At the r²SCAN level, Ta4W3Pt in Pmmm shows a spectral width of the hyperbolic regime of 0.00 eV and a mean interband ε″ (800–2500 nm) of 51. According to r²SCAN, Y2Rh3CuGe4 in P-4m2 has a spectral width of the hyperbolic regime of 0.00 eV and a mean interband ε″ (800–2500 nm) of 42. According to r²SCAN, Ca2Pt5P2 in P4/mmm has a spectral width of the hyperbolic regime of 0.00 eV and a mean interband ε″ (800–2500 nm) of 39. According to r²SCAN, LuRhIn5 in P4/mmm has a spectral width of the hyperbolic regime of 0.00 eV and a mean interband ε″ (800–2500 nm) of 31. According to r²SCAN, CaY2Ni4Al2 in C2/m has a spectral width of the hyperbolic regime of 0.00 eV and a mean interband ε″ (800–2500 nm) of 38. According to r²SCAN, ScCoAl4 in Pmma has a spectral width of the hyperbolic regime of 0.00 eV and a mean interband ε″ (800–2500 nm) of 37. According to r²SCAN, Y5IrAu2 in Pbam has a spectral width of the hyperbolic regime of 0.00 eV and a mean interband ε″ (800–2500 nm) of 36. According to r²SCAN, MgGa2 in Cmmm has a spectral width of the hyperbolic regime of 0.00 eV and a mean interband ε″ (800–2500 nm) of 82. At the r2SCAN+rVV10 level, La6As2PSe3 in C2/m shows a spectral width of the hyperbolic regime of 0.00 eV and a mean interband ε″ (800–2500 nm) of 1.7. At the r²SCAN level, Ba2Sr in Immm shows a spectral width of the hyperbolic regime of 0.00 eV and a mean interband ε″ (800–2500 nm) of 23. At the r²SCAN level, Ti2IrAl3 in P63/mmc shows a spectral width of the hyperbolic regime of 0.00 eV and a mean interband ε″ (800–2500 nm) of 37. At the r²SCAN level, Rh6ZnIn5 in Cmmm shows a spectral width of the hyperbolic regime of 0.00 eV and a mean interband ε″ (800–2500 nm) of 20. At the r2SCAN+rVV10 level, Sr2Pt4Bi3Sb in P-4m2 shows a spectral width of the hyperbolic regime of 0.00 eV and a mean interband ε″ (800–2500 nm) of 32. At the r²SCAN level, Y2NiIrAl in Imm2 shows a spectral width of the hyperbolic regime of 0.00 eV and a mean interband ε″ (800–2500 nm) of 32. At the r²SCAN level, AgZn2Ga3 in Fddd shows a spectral width of the hyperbolic regime of 0.00 eV and a mean interband ε″ (800–2500 nm) of 45. At the r²SCAN level, Mg3RhAg2 in P-3m1 shows a spectral width of the hyperbolic regime of 0.00 eV and a mean interband ε″ (800–2500 nm) of 42. At the r²SCAN level, LaNiIr in Imma shows a spectral width of the hyperbolic regime of 0.00 eV and a mean interband ε″ (800–2500 nm) of 43. At the r²SCAN level, Zr10IrSb5 in I422 shows a spectral width of the hyperbolic regime of 0.00 eV and a mean interband ε″ (800–2500 nm) of 43. According to r²SCAN, Ca3Ru2Ge7 in Cmmm has a spectral width of the hyperbolic regime of 0.00 eV and a mean interband ε″ (800–2500 nm) of 38. According to r²SCAN, Sc4Cd3Al in P4/mmm has a spectral width of the hyperbolic regime of 0.00 eV and a mean interband ε″ (800–2500 nm) of 21. At the r²SCAN level, Sc2Ru3Ir in P6_3/mmc shows a spectral width of the hyperbolic regime of 0.00 eV and a mean interband ε″ (800–2500 nm) of 47. At the r²SCAN level, Ni2SnGe in P-6m2 shows a spectral width of the hyperbolic regime of 0.10 eV and a mean interband ε″ (800–2500 nm) of 23. According to r²SCAN, Cu6Zn8Al in R-3 has a spectral width of the hyperbolic regime of 0.00 eV and a mean interband ε″ (800–2500 nm) of 18. At the r²SCAN level, La2Pd4AgSi3 in P-4m2 shows a spectral width of the hyperbolic regime of 0.00 eV and a mean interband ε″ (800–2500 nm) of 32.